## low-density a-InGaZnO₄ (ρ = 5.24 g/cm³), Zn atom (neighbours O at 1.85, 1.85 and 2.06 Å; nearest metal Zn at 3.15 Å; 3.97 Å from the defect) at interstitial H (charge +1; as a hydroxyl; nearest metals Zn at 2.7 Å, Zn at 2.7 Å, Zn at 2.7 Å, Zn at 3.5 Å and In at 3.8 Å)
DFT-r2SCAN results
remark: such values missed their lab check; a learned potential made the glass
quadrupole coupling C_Q of ⁶⁷Zn: 48.3 MHz
field-gradient asymmetry η: 0.78